Experimentally, HfO2 (monoclinic, P21/c) has a formation enthalpy of -1144 kJ/mol. With r2SCAN, we obtain for hafnia [P6₂22] a heat of formation of -3.5 eV per atom.

Calculations on Mn₂NiO₃ [P3̄m1] with optB88-vdW yield a net spin moment of 0.0 μB/atom.

Calculations on BrNNi₂ [P3m1] with PBEsol yield a volume of 14 A^3/atom.

With PBE+D3(BJ), we obtain for Br₂MoP₂W [P6̄m2] a volume of 18 A^3/atom.

Calculations on a sheet of Ge4S2SeTe with SCAN (remark: doubtful: it relaxed to a cell whose proportions differ from the given one's by over 8%) yield a theoretical band gap Eg of 1.4 eV.

Calculations on PbZnSeTe [P3m1] with PBE yield a volume of 35 A^3/atom.

With PBE, we obtain for ZrCu [Pm-3m] a volume of 17 A^3/atom.

With r2SCAN+D3(BJ)-ATM, we obtain for Cd2Zn4S3Te3 [Cm] (+3% biaxial strain in the (001) plane) a CBM effective mass of 0.13 m_e.

As measured, SiO2 (amorphous) has an electron mass of 0.5 m_e (film, tunnelling effective mass, thermally grown thin oxide, Fowler-Nordheim tunnelling). With PBEsol, we obtain for beta-tridymite silica a CBM effective mass of 0.59 m_e.

Calculations on HfN₃V₂ [P3̄m1] (on the lattice of HfZr2N3) with PBEsol yield an average nearest-neighbor distance of 2.160 Å and a mean bond length between the V site and its 6 nearest neighbours of 2.303 Å.

Calculations on As₂Ga₂In₃P₃ [Imm2] (+0.75% biaxial strain in the (010) plane) with SevenNet-0 (machine-learned potential) yield a volume of 25 A^3/atom.

Calculations on HfPdSi [Pnma] (at 10 GPa) with PBE0+D3(BJ)-ATM yield a theoretical band gap Eg of 0.0 eV.